First-principles data

post-reaction complex of the ligand exchange RuF5 + BH3 → RuHF4 + BH2F in the gas phase, quartet
functional: ωB97X-D3(BJ)
scissile Ru–F bond distance: 3.36 Å
MBO(Ru–F) for the bond broken during the reaction: 0.00
scissile B–H bond distance: 3.13 Å
MBO(B–H) for the bond broken during the reaction: 0.00
Ru-H bond distance (bond that forms during the reaction): 1.55 Å
Ru–H Mayer BO (bond made in the reaction): 0.91

gaseous HC3N, name: cyanoacetylene
functional: PBE0-D3(BJ)//ωB97X-D3(BJ)
remark: this method's mean absolute error is over its lab check's limit
adiabatic electron affinity (EA_a): 0.33 eV

polar orthorhombic HfO2 (space group Pca2_1) with 6.25% of the cations replaced by V and 3.12% of the anions replaced by N, stress-free, one quasi-random Hf30V2O62N2 cell
functional: hybrid DFT (HSE06)
remark: not checked against measurements
mean electronic dielectric constant: 4.55

Ru(0001) (clean surface), reaction Ru(dmbd)(CO)3 → C9H9O3Ru* + H* (by C-H scission; Ru(dmbd)(CO)3 = tricarbonyl(2,3-dimethylbutadiene)ruthenium) at a full inhibitor layer of ethanol (bound by EtOH → C2H5O* + ½ H2; 5.7 per nm²), 1.57 nm² cell
functional: optB88-vdW//r²SCAN+rVV10
remark: not checked against measurements; the inhibitors move aside, over an unknown barrier
ΔE_rxn (separated reactants → adsorbed products): 0.60 eV